Calculated properties

tetragonal CaPt₂SnZn (No. 129) by AM05 → near-Fermi-level density of states (DOS, window half-width ≈ 0.2 eV) 0.450 states/eV per atom
CdI2-type Te₂V, +1.5% biaxial strain in the (0001) plane by MS0 → near-Fermi-level density of states (DOS, window half-width ≈ 0.2 eV) 0.527 states/eV per atom, Fermi velocity averaged over the Fermi surface 3.333 10⁵ m/s, degree of spin polarisation around EF 61.88 %, largest atomic spin magnetic moment 1.570 μ_B
tetragonal Cr₂FeGaN (No. 123), -1.2% biaxial strain in the (001) plane by DFT (PBEsol) → near-Fermi-level density of states (DOS, window half-width ≈ 0.2 eV) 0.797 states/eV per atom, degree of spin polarisation around EF -4.64 %, largest atomic spin magnetic moment 1.213 μ_B, MAE per atom (> 0 for easy axis) 0.016 meV/atom, magnetocrystalline anisotropy constant K (K > 0 for an easy axis) 0.244 MJ/m³, orbital moment m_orb of the most strongly magnetic element 0.062 μ_B
Ta3Ti3Ir2 (R32) by PBEsol+SOC → near-Fermi-level density of states (DOS, window half-width ≈ 0.2 eV) 0.724 states/eV per atom
tetragonal Ga₅IrU (No. 123), +1% uniaxial strain along [100] by DFT (LDA) → near-Fermi-level density of states (DOS, window half-width ≈ 0.2 eV) 0.627 states/eV per atom
cubic NiO₃Sr (No. 221) by MN15-L → near-Fermi-level density of states (DOS, window half-width ≈ 0.2 eV) 0.871 states/eV per atom
tetragonal AsGaNi₅ (No. 123) by rMS-RPBEl → near-Fermi-level density of states (DOS, window half-width ≈ 0.2 eV) 0.234 states/eV per atom
cubic PuRh₂ (No. 227) by SOGGA → near-Fermi-level density of states (DOS, window half-width ≈ 0.2 eV) 2.405 states/eV per atom, degree of spin polarisation around EF 80.04 %, largest atomic spin magnetic moment 4.952 μ_B
cubic Cd₃Tm (No. 221) by DFT (PBEsol) → near-Fermi-level density of states (DOS, window half-width ≈ 0.2 eV) 3.060 states/eV per atom, Fermi velocity averaged over the Fermi surface 1.459 10⁵ m/s, degree of spin polarisation around EF -80.69 %, largest atomic spin magnetic moment 1.276 μ_B
hexagonal HfSn₂ (No. 181) by DFT (r2SCAN) → near-Fermi-level density of states (DOS, window half-width ≈ 0.2 eV) 0.375 states/eV per atom
tetragonal Pt₆TiY (No. 123) by DFT (LDA) → near-Fermi-level density of states (DOS, window half-width ≈ 0.2 eV) 0.492 states/eV per atom
tetragonal CrTi₈ (No. 139) by DFT (r2SCAN) → near-Fermi-level density of states (DOS, window half-width ≈ 0.2 eV) 1.699 states/eV per atom
HfNb9 (P4/mmm) by DFT (r2SCAN) → near-Fermi-level density of states (DOS, window half-width ≈ 0.2 eV) 1.488 states/eV per atom
tetragonal ordered Mg₀.₅Zn₁.₅La (No. 123), +1.5% shear strain between [110] and [001] by DFT (PBEsol) → near-Fermi-level density of states (DOS, window half-width ≈ 0.2 eV) 0.794 states/eV per atom, energy difference ΔE with respect to the unstrained lattice 0.499 meV/atom, shear stress 0.473 GPa
hexagonal Cd₃Ni₂Zr (No. 191), on the lattice of ZrNi2Zn3 by vdW-DF2 → near-Fermi-level density of states (DOS, window half-width ≈ 0.2 eV) 0.701 states/eV per atom, largest atomic spin magnetic moment 0.000 μ_B
cubic In₂Lu₆O (No. 225), +1% biaxial strain in the (001) plane by DFT (r2SCAN) → near-Fermi-level density of states (DOS, window half-width ≈ 0.2 eV) 0.900 states/eV per atom, energy difference ΔE with respect to the unstrained lattice 1.264 meV/atom, average in-plane stress (tensile positive) 0.999 GPa